KLi₃S₂ (P4/nmm) was studied in G0W0@r2SCAN, where its computed excess of the least direct gap over the band gap by G0W0, before the exciton equals 0.03 eV. Within G0W0@r2SCAN, KLi₂P (Pmmn) is found to have a computed excess of the least direct gap over the band gap by G0W0, before the exciton of 0.00 eV. perovskite cesium calcium hydride (Pm-3m) was studied in G0W0@r2SCAN, where its computed excess of the least direct gap over the band gap by G0W0, before the exciton equals 0.00 eV. Within G0W0@r2SCAN, Ca₂WPN₅ (P2) is found to have a computed excess of the least direct gap over the band gap by G0W0, before the exciton of 0.22 eV. KVMoO₆ (Pnma) was studied in G0W0@r2SCAN, where its computed excess of the least direct gap over the band gap by G0W0, before the exciton equals 0.02 eV. K₂CaAs₂O₇ (C2/c) was studied in G0W0@r2SCAN, where its computed excess of the least direct gap over the band gap by G0W0, before the exciton equals 0.00 eV. quartz-type gallium phosphate was studied in G0W0@r2SCAN, where its computed excess of the least direct gap over the band gap by G0W0, before the exciton equals 0.14 eV. Cs₂NaBr₃ (Pmmm) was studied in G0W0@r2SCAN, where its computed excess of the least direct gap over the band gap by G0W0, before the exciton equals 0.01 eV.